interstitial S impurity at the asymmetric Σ75 grain boundary (3 -4 0)/(2 -11 10) of bcc Mo, misorientation angle 52.2°, 93 sites prescreened with a machine-learned potential, this one at rank 3 from the most stable, 0.67 solute atoms per square nanometre
functional: LAK + Landauer transport
remark: the same calculation in r2SCAN missed its lab check on pure metals' clean boundaries
added area-specific resistance vs. the undoped boundary: 0.041 fΩ m²
specific resistance: 1.04 fΩ m²
mean electron reflection probability for incidence from the (3 -4 0) grain: 54.5 %
mean electron reflection probability for incidence from the (2 -11 10) grain: 53.8 %
conductance per area from the Landauer formula: 0.5208 ×10¹⁵ S/m²